When a 2D sheet of Bi2Sb2S3Te3 (space group P2/m, #10) (3 monolayers) is calculated with PET-MAD-S 1.6+D3(BJ) (machine-learned potential), the cleavage energy is 0.30 J/m2.

When the (11-20) surface of Ca2BiSb (space group R3m) (7.3 Å film) is calculated with MS-B86bl, the IP is 3.63 eV.